According to transition-state theory on rev-vdW-DF2//r2SCAN+rVV10 (no better than guessing on published processes), the initial uptake of MoOF4 after the inhibitor acetylacetone (enol) (100 Pa; a full layer wherever it stays) on bare W(110) versus amorphous Si3N4 with 4.3 NH2 and 4.3 NH per nm² (precursor at 10 Pa) (remark: this method missed its lab check on sticking probabilities; first steps on ideal surfaces, not a film's selectivity; one patch of a glass that a learned potential made; the limits are for a further step that takes 1 s or no time; the slab has a lower form; this approach missed its lab check on selectivity; uptake on W(110) may be too high) has a lower limit of the common logarithm of the W(110)-to-Si3N4 uptake-rate ratio at 250 °C of -2.2, a lower limit of the common logarithm of the W(110)-to-Si3N4 uptake-rate ratio at 400 °C of -5.6, a lower limit of the common logarithm of the W(110)-to-Si3N4 uptake-rate ratio at 550 °C of -7.6, an upper bound for the uptake rate on W(110) relative to that on Si3N4, as log10, at 250 °C of -0.1, an upper bound for the uptake rate on W(110) relative to that on Si3N4, as log10, at 400 °C of -0.6 and an upper bound for the uptake rate on W(110) relative to that on Si3N4, as log10, at 550 °C of -1.2.